DFT results

We ran PBE on N-phase NaNbO3 (+0.75% uniaxial strain parallel to [0001]) and found that its mean transverse strain is -0.171 %.
When Ba2FeTaO6 (P4/mmm) (-1.5% uniaxial strain parallel to [110]) is calculated with r2SCAN (remark: not the ground state), the mean transverse strain is 0.464 %.